Computed values

According to MACE-MPA-0 (machine-learned potential), AlB3N4 in P-4m2 (biaxially strained by -2.25% in the (100) plane) has an E_strain of 16.48 meV/atom and a mean in-plane stress σ_∥ (positive = tensile) of -17.40 GPa. At the LDA level, LiC in Immm (biaxially strained by +0.8% in the (001) plane) shows an E_strain of 0.253 meV/atom and a mean in-plane stress σ_∥ (positive = tensile) of 1.089 GPa. According to r²SCAN+rVV10, hexagonal graphite (carbon) (under uniaxial strain of -4.5% in the [11-20] direction) has an E_strain of 63.35 meV/atom and a uniaxial tensile stress (negative in compression) of -53.77 GPa. At the SCAN level, Pb2SnS2Se in I4/mmm (biaxially strained by +0.75% in the (001) plane) shows an E_strain of 1.312 meV/atom and a mean in-plane stress σ_∥ (positive = tensile) of 1.032 GPa. At the PBEsol+D3 level, lithium calcium germanate (Li2CaGeO4) in I-42m (biaxially strained by +1.5% in the (001) plane) shows an E_strain of 2.677 meV/atom and a mean in-plane stress σ_∥ (positive = tensile) of 2.650 GPa. At the MACE-MPA-0 (machine-learned potential) level, alpha-LiAlO2 in R-3m (+0.8% biaxial strain in the (11-20) plane) shows an E_strain of 1.164 meV/atom and a mean in-plane stress σ_∥ (positive = tensile) of 2.760 GPa. According to rigid-ion Morse (force field), 3R-copper aluminum oxide (uniaxial strain ∥ [11-20]: +1.5%, transverse dimensions constant) has an E_strain of 1.904 meV/atom and a uniaxial tensile stress (negative in compression) of 4.059 GPa. According to Tersoff (force field), wurtzite Si0.5Ge0.5 in P6_3mc (biaxially strained by -0.8% in the (0001) plane) has an E_strain of 1.735 meV/atom and a mean in-plane stress σ_∥ (positive = tensile) of -1.651 GPa. At the revPBE+D3(BJ) level, zinc-blende cadmium sulfide in F-43m (+2% (111) biaxial strain, out-of-plane dimension fixed) shows an E_strain of 7.409 meV/atom and a mean in-plane stress σ_∥ (positive = tensile) of 2.501 GPa. At the AM05 level, cesium auride (CsAu) in Pm-3m (biaxially strained by +0.8% in the (110) plane) shows an E_strain of 0.473 meV/atom and a mean in-plane stress σ_∥ (positive = tensile) of 0.218 GPa. At the MACE-MPA-0+D3(BJ) (machine-learned potential) level, delafossite CuRhO2 in R-3m (+1.6% biaxial strain in the (0001) plane) shows an E_strain of 2.976 meV/atom and a mean in-plane stress σ_∥ (positive = tensile) of 2.563 GPa. According to PET-MAD-S 1.6 (machine-learned potential), cubic aluminum phosphide (biaxially strained by -1.5% in the (001) plane) has an E_strain of 3.731 meV/atom and a mean in-plane stress σ_∥ (positive = tensile) of -1.989 GPa. According to PET-OMAD-S (machine-learned potential), stishovite (silica) in P4_2/mnm (under uniaxial strain of -3.6% in the [110] direction) has an E_strain of 19.87 meV/atom and a uniaxial tensile stress (negative in compression) of -23.73 GPa. At the MACE-MPA-0 (machine-learned potential) level, zinc-blende gallium phosphide (biaxially strained by -2% in the (111) plane) shows an E_strain of 8.652 meV/atom and a mean in-plane stress σ_∥ (positive = tensile) of -3.356 GPa. At the PBE level, In in I4/mmm (+3% uniaxial strain along [100], other dimensions held) (remark: doubtful) shows an E_strain of 2.856 meV/atom. At the MACE-MPA-0 (machine-learned potential) level, Nb in Im-3m (-1.5% biaxial strain in the (001) plane) shows an E_strain of 6.433 meV/atom and a mean in-plane stress σ_∥ (positive = tensile) of -3.866 GPa. According to MACE-MPA-0 (machine-learned potential), α-germanium telluride in R3m (biaxially strained by -0.8% in the (0001) plane) has an E_strain of 0.765 meV/atom and a mean in-plane stress σ_∥ (positive = tensile) of -0.532 GPa. At the PET-OMAD-S (machine-learned potential) level, antifluorite sodium sulfide (biaxially strained by -2% in the (001) plane) shows an E_strain of 3.428 meV/atom and a mean in-plane stress σ_∥ (positive = tensile) of -1.240 GPa. According to r²SCAN, HfSiC2 in R3m (biaxially strained by +2.4% in the (0001) plane) has an E_strain of 15.40 meV/atom and a mean in-plane stress σ_∥ (positive = tensile) of 7.536 GPa. According to PET-OMAD-S (machine-learned potential), B1 zirconium nitride (biaxially strained by +1.2% in the (001) plane) has an E_strain of 5.898 meV/atom and a mean in-plane stress σ_∥ (positive = tensile) of 6.496 GPa. According to SevenNet-0 (machine-learned potential), NiSi3P4 in I-42m (+2% (001) biaxial strain, out-of-plane dimension fixed) has an E_strain of 7.440 meV/atom and a mean in-plane stress σ_∥ (positive = tensile) of 3.248 GPa. At the PBEsol level, LiZnP in F-43m (-0.5% uniaxial strain along [001]) shows an E_strain of 0.173 meV/atom and a uniaxial tensile stress (negative in compression) of -0.595 GPa. At the PBE level, ordered Mg0.5Zn0.5Se in R-3m (biaxially strained by +2% in the (0001) plane) shows an E_strain of 6.377 meV/atom and a mean in-plane stress σ_∥ (positive = tensile) of 2.547 GPa. According to PBEsol, cesium hexachloroplumbate(IV) (Cs2PbCl6) in Fm-3m (biaxially strained by +2.4% in the (001) plane) has an E_strain of 1.672 meV/atom and a mean in-plane stress σ_∥ (positive = tensile) of 0.337 GPa. At the PBEsol level, YGa2 in P6/mmm (biaxially strained by +3.6% in the (0001) plane) (remark: doubtful) shows an E_strain of 14.75 meV/atom. According to PET-MAD-S 1.6 (machine-learned potential), w-aluminum nitride (biaxially strained by -0.5% in the (0001) plane) has an E_strain of 0.731 meV/atom and a mean in-plane stress σ_∥ (positive = tensile) of -2.275 GPa. According to SevenNet-l3i5 (machine-learned potential), Hf2Ge in I4/mcm (biaxially strained by +0.75% in the (001) plane) has an E_strain of 1.689 meV/atom and a mean in-plane stress σ_∥ (positive = tensile) of 1.848 GPa. According to GFN1-xTB (tight binding), 2H-SiC in P63mc (-0.75% biaxial strain in the (10-10) plane) has an E_strain of 1.864 meV/atom and a mean in-plane stress σ_∥ (positive = tensile) of -3.536 GPa. At the Tersoff (force field) level, B4 zinc oxide (biaxially strained by -1% in the (0001) plane) shows an E_strain of 1.645 meV/atom and a mean in-plane stress σ_∥ (positive = tensile) of -2.257 GPa. At the PET-OMAD-S (machine-learned potential) level, MgO in Fm-3m (-1% biaxial strain in the (111) plane) shows an E_strain of 2.453 meV/atom and a mean in-plane stress σ_∥ (positive = tensile) of -4.212 GPa. According to r²SCAN, zinc-blende GaAs in F-43m (+2.4% uniaxial strain along [110], other dimensions held) has an E_strain of 5.522 meV/atom and a uniaxial tensile stress (negative in compression) of 3.137 GPa. At the PET-OMat-S (machine-learned potential) level, ordered Sn0.25Si0.75 in P-4m2 (biaxially strained by +0.75% in the (001) plane) shows an E_strain of 0.986 meV/atom and a mean in-plane stress σ_∥ (positive = tensile) of 0.890 GPa.